| crystal | space group | case | theory | result |
|---|---|---|---|---|
| antimony(III) phosphate | P2₁/m, No. 11 | - | HSE06 hybrid DFT | net magnetic moment μ 0.00 μB per atom |
| thallium indium sulfide-III | - | - | r2SCAN meta-GGA | density ρ 6.59 g cm⁻³; decomposition energy (negative if stable) -22 meV atom⁻¹; energy of cohesion 3.29 eV atom⁻¹ |
| RbTa(PO4)2 | R-3 | - | r2SCAN meta-GGA | ΔEf -2.67 eV atom⁻¹ |
| Cd2SnSe4 | P-42m | - | r2SCAN+rVV10 | electron density-of-states effective mass 0.17 m0; smallest principal value of the conduction-band effective mass tensor 0.17 m0; maximum directional electron effective mass 0.22 m0; CB to CB+1 separation ΔE at the CBM k-point 1.69 eV; hole density-of-states effective mass 2.05 m0; hole effective mass in the lightest direction 0.92 m0 |
| YSiBr | P3̄m1, No. 164 | - | rev-vdW-DF2 | net magnetic moment μ 0.00 μB per atom |
| CaPt₂Si | P6₂22, No. 180 | - | r2SCAN meta-GGA | width of the energy window where the principal components of Re ε differ in sign 0.00 eV; chroma √(a*² + b*²) 5; CIE 1976 lightness (L*) 71; a* (+ red, − green) 1; colour coordinate b* -5; minimum plasma energy over polarizations 2.61 eV |
| calcium yttrium aluminate | I4mm, No. 107 | - | r2SCAN meta-GGA | ε_inf 3.81; wavenumber of the lowest optical phonon at the Γ point 128 cm^-1; frequency of the highest optical mode at the Γ point (LO–TO splitting included) 867 cm^-1; mean polar phonon frequency 170 cm^-1 |
| KBeAs | C2/m, No. 12 | - | HSE06 hybrid DFT | ε_inf 5.33; wavenumber of the lowest optical phonon at the Γ point 57 cm^-1; frequency of the highest optical mode at the Γ point (LO–TO splitting included) 656 cm^-1 |
| SmPaC₂ | R3̄m, No. 166 | - | PBEsol, Reuss's bound at 300 K | Reuss-averaged bulk modulus at 300 K (PBEsol) 146 GPa |
| MgPb₂P₂ | R3̄m, No. 166 | - | r2SCAN meta-GGA | ΔEf -0.27 eV atom⁻¹ |
| BaPoO₃ | P2₁/m, No. 11 | - | r2SCAN+rVV10 | volume 18.8 Å3/atom |
| LiTe₂ | I4/mmm, No. 139 | - | r2SCAN+rVV10 | volume 28.2 Å3/atom |
| InNbCl₆ | P312, No. 149 | - | r2SCAN+rVV10 with independent particles and HSE06's gap | ε∞ (IPA) 10.96; polarization anisotropy of the absorption onset 0.06 eV; photovoltaic efficiency limit for an absorber thickness of 500 nm 26.0 %; α(589 nm) 12.57 per μm |
| BaAg₂As₄ | I4/mmm, No. 139 | - | r2SCAN+rVV10 | volume 25.9 Å3/atom |
| BaSrYH₇ | Cm, No. 8 | - | r2SCAN+rVV10 | electron effective mass m* 0.82 m0 |
| RaPt | Pm3̄m, No. 221 | - | DFT (PBE) | density ρ 11.42 g cm⁻³; energy of cohesion 3.97 eV atom⁻¹; electronic density of states at the Fermi level N(EF) 0.04 per eV per atom |
| AlSbI5 | C2 | - | r2SCAN+D4 | ΔEf -0.55 eV atom⁻¹ |
| K₄CaZnSe₄ | I222, No. 23 | - | HSE06 hybrid DFT | calculated minimum direct energy gap 3.26 eV |
| Cs₂Rb₂PtH₄ | I4/mmm, No. 139 | - | r2SCAN+rVV10 | ΔEf -0.32 eV atom⁻¹ |
| BiBr₂F | Cmcm, No. 63 | - | r2SCAN meta-GGA | ε_inf 5.88 |
| PbIn₂S₄ | Pnma, No. 62 | temperature: 300 | Boltzmann equation in r2SCAN+rVV10 | κl,avg (300 K, phonon BTE, r2SCAN) 0.73 W/m-K; lattice contribution to the thermal conductivity along the least conducting axis at 300 K, calculated by solving the BTE with the r²SCAN functional 0.57 W/m-K; max-to-min anisotropy ratio of the phonon thermal conductivity at 300 K from r²SCAN BTE calculations 1.82; average frequency-normalised phonon broadening at 300 K from r2SCAN including dispersion interactions 6.0 %; wave-like tunneling fraction of the lattice thermal conductivity at 300 K from r2SCAN with van der Waals corrections 39 % |
| LiW₂N₄H₃ | P3m1, No. 156 | - | vdW-DF3-opt2 | density ρ 8.41 g cm⁻³; decomposition energy (negative if stable) 0 meV atom⁻¹ |
| Lu₂TaMoC₄ | R3̄m, No. 166 | - | r2SCAN meta-GGA | volume 12.1 Å3/atom |
| magnesium indium selenide | I4̄, No. 82 | - | DD-RSH-CAM with spin-orbit coupling | calculated energy band gap 2.66 eV |